First-principles data

## free-standing (110) slab of tetragonal (P42/nmc) HfO$_{2}$ with 6 cation layers, planes indexed using lattice constants 3.6, 3.6, 5.2 Å, after adsorption of 1 NH$_{3}$ on each face of the 26 Å² cell
r²SCAN+rVV10 results
remark: not checked against measurements
polymorph energy of the bulk from which the slab was cut, measured from the monoclinic (P21/c) bulk: 127.8 meV per cation

## free-standing (110) slab of tetragonal (P42/nmc) ZrO$_{2}$ with 6 cation layers, pristine surface, indexed using lattice parameters 3.6, 3.6 and 5.2 Å
LDA on r²SCAN+rVV10 geometries results
remark: not checked against measurements
polymorph energy of the bulk from which the slab was cut, measured from the monoclinic (P21/c) bulk: 54.7 meV per cation